- HgMn2Te3 (#119), spin-polarized, FM: DFT-PBEsol highest spin magnetic moment among all atomic sites 4.225 Bohr magnetons
- Mn2SiTeO7 (Cm), -1.6% biaxial strain in the (001) plane: DFT-PBEsol highest spin magnetic moment among all atomic sites 3.638 Bohr magnetons, strain-induced change in total energy 3.968 meV/atom, average of the two in-plane principal stresses (tension taken as positive) -3.179 GPa